First-principles data

Within PBE+D3(BJ), a neutral interstitial hydrogen atom in GaTeCl in Pnnm, No. 58 (24-atom cell, from the pure elements) is found to have a defect formation energy of 1.76 eV. Within DFT-PBE, a neutral germanium monovacancy in GeO2 in I41/amd, No. 141 (30-atom cell, Ge-rich) is found to have a defect formation energy of 10.81 eV. Within DFT (r2SCAN), a neutral aluminum monovacancy (site 1 of 2) in Pd3Li3Al2 in Pmm2, No. 25 (32-atom cell, from the pure elements) (remark: doubtful: it includes the strain energy of another functional's geometry) is found to have a defect formation energy of 1.31 eV. A neutral native oxygen interstitial in SiGe3N4O2 in P1, No. 1 (30-atom cell, from the pure elements) was studied in DFT-PBE (remark: doubtful: it includes the strain energy of another functional's geometry), where its defect formation energy equals 1.15 eV.